First-principles data

Within ωB97M-V/SMD//B3LYP-D4, the aqueous cleavage of the Ge-H bond of GeH(GeH3)2-H (a cluster model of germanium) by H3PO4 (3 further explicit waters, etchant at 1 mol/L, direct path with no adduct) (remark: this method missed its lab check; ωB97M-V's barriers for Ge and SiGe are far above those from measured etch rates) is found to have a gas-phase electronic component of the free-energy barrier at 25 °C of 41.6 kJ/mol, a continuum solvation contribution to ΔG‡ at 25 °C of 55.0 kJ/mol, a ΔZPE‡ at 25 °C of -2.6 kJ/mol, a thermal enthalpy term in the activation free energy at 25 °C of 0.0 kJ/mol and an entropic contribution (−TΔS‡) to the Gibbs free energy of activation at 25 °C of 56.5 kJ/mol.

HF2⁻-mediated Si–O bond breaking with NH4⁺ participation in the SiO2 model compound Si(OH)2F-OSi(OH)3 in water (associative reaction path, 1 M etchant as a preformed complex, 3 added explicit waters) was studied in ωB97M-V/SMD//B3LYP-D4 (remark: this method missed its lab check), where its gas-phase electronic component of the free-energy barrier at 25 °C equals -49.0 kJ/mol, its continuum solvation contribution to ΔG‡ at 25 °C equals 6.2 kJ/mol, its ΔZPE‡ at 25 °C equals 20.5 kJ/mol, its thermal enthalpy term in the activation free energy at 25 °C equals -6.7 kJ/mol and its entropic contribution (−TΔS‡) to the Gibbs free energy of activation at 25 °C equals 70.5 kJ/mol.